Computed values

Task: estimate the r2SCAN+rVV10 result for Cs2CdS2 (space group Ibam).
Answer: shear modulus 5 GPa and Young's modulus 15 GPa